Computed values

formula; functional; remark; result
TiAl(101)/AlN(11-20) Schottky contact; r2SCAN+rVV10 with HSE06 band edges; this method failed a lab check: a barrier's change between two metals on one substrate; "n-type barrier height 2.65 eV; p-type barrier height 2.99 eV"
amorphous SiO2/HfO2 with an oxide layer of 75% Th and 25% Li; r2SCAN; a learned potential made the glass; "Vt shift -0.634 V; thickness increase 2.61 Å; energy per cation with respect to the bulk crystalline oxide 0.253 eV"
MgO(100) on Na3OCl(100); r2SCAN+rVV10 with HSE06 band edges; -; "ΔEv (MgO relative to Na3OCl) -0.426 eV; ΔEc (MgO relative to Na3OCl) 2.61 eV"
PtF4(010) on triclinic HfZrO4(110) [baddeleyite (110)]; r2SCAN+rVV10 with HSE06 band edges; -; "ΔEv (PtF4 relative to HfZrO4) -1.59 eV; ΔEc (PtF4 relative to HfZrO4) -3.66 eV"